First-principles data

Q: What does DFT (PBE) give for Ir2CoSn7 in I4/mmm, no. 139?
A: The volume is 21.1 Å³ per atom.

Q: What does hybrid DFT (HSE06) give for NaCuS in P4/nmm (+1% biaxial strain in the (001) plane)?
A: The calculated bandgap is 1.64 eV.

Task: estimate the RPBE result for Al8C3Si3 in Cm (remark: doubtful: it includes the strain energy of another functional's geometry).
Answer: ΔHf 0.18 eV per atom

Q: What does DFT (r2SCAN) give for ScPb2SbO6 in P4/mmm, no. 123 (+1.2% equibiaxial strain in (100))?
A: The calculated bandgap is 2.69 eV.

Task: estimate the SevenNet-0 (machine-learned potential) result for ordered HgS0.5Se0.5 in P3m1, no. 156 (-1% equibiaxial strain in (0001)).
Answer: volume 28.6 Å³ per atom

Q: What does DFT (PBE) give for FeB2 in P6/mmm (+2.4% uniaxial strain along [0001])?
A: The electronic DOS in a window of about ±0.2 eV centered on the Fermi energy is 0.810 states/eV per atom, the mean Fermi speed is 2.760 10⁵ m/s, the spin polarisation of the electronic states near the Fermi level is -58.03 % and the largest local spin magnetic moment μ_spin is 0.680 μ_B.

Task: estimate the vdW-DF-cx result for Ru3Ni2 in P4/mmm, no. 123.
Answer: electronic DOS in a window of about ±0.2 eV centered on the Fermi energy 1.338 states/eV per atom

Task: estimate the PW91 result for sodium fluoride in Pm-3m, no. 221.
Answer: direction-averaged hole mass mh (harmonic mean) 2.696 m_e